Computed values

- thermal ALD of TiSi2 on Si-terminated C54 TiSi2(111) using Ti(N(CH3)2)4 followed by SiH3CH3, doses: 10 Pa for 2 s then 100 Pa for 10 s, with 5 s purges: a mean-field microkinetic model on rev-vdW-DF2 (worse than guessing on published processes) (remark: this model missed its lab check; growth from the precursor alone may be false; the model has no sink for the precursor's carbon, so any that stays limits growth; saturation is unsure, as dense layers rebuild the surface; no growth of TiSi2, with solid C favoured; that may be false, as this functional puts deposition too far uphill; the precursor alone deposits more if its residues can form a compound) net growth per cycle (GPC) of Si at 400 °C 0.00 atoms/nm², net growth per cycle (GPC) of Ti at 400 °C 0.00 atoms/nm²
- thermal ALD of WSi2 on Si-terminated tetragonal WSi2(112) from WBr5, then SiHCl3, then H2, doses: 10 Pa for 2 s then 100 Pa for 10 s then 100 Pa for 10 s, with 5 s purges: a mean-field microkinetic model on rev-vdW-DF2 (worse than guessing on published processes) (remark: this model missed its lab check; growth from the precursor alone may be false; some by-products' volatility is assumed; saturation is unsure, as dense layers rebuild the surface; no growth of WSi2; that may be false, as this functional puts deposition too far uphill) net growth per cycle (GPC) of Si at 100 °C 0.00 atoms/nm², net growth per cycle (GPC) of W at 100 °C 0.00 atoms/nm², net growth per cycle (GPC) of Si at 200 °C 0.00 atoms/nm², net growth per cycle (GPC) of W at 200 °C 0.00 atoms/nm²
- three-step thermal ALD of TaSi2 with Ta(CH3O)5, SiH4 and H2 pulses, in that order, on Si-terminated TaSi2(10-12), doses: 10 Pa for 2 s then 100 Pa for 10 s then 100 Pa for 10 s, with 5 s purges: a mean-field microkinetic model on RPBE//rev-vdW-DF2 (worse than guessing on published processes) (remark: this model missed its lab check; growth from the precursor alone may be false; the model has no sink for the precursor's carbon, so any that stays limits growth; saturation is unsure, as dense layers rebuild the surface; no growth of TaSi2; that may be false, as this functional puts deposition too far uphill) net growth per cycle (GPC) of Si at 100 °C 0.00 atoms/nm², net growth per cycle (GPC) of Ta at 100 °C 0.00 atoms/nm², net growth per cycle (GPC) of Si at 200 °C 0.00 atoms/nm², net growth per cycle (GPC) of Ta at 200 °C 0.00 atoms/nm², net growth per cycle (GPC) of Si at 300 °C 0.00 atoms/nm², net growth per cycle (GPC) of Ta at 300 °C 0.00 atoms/nm²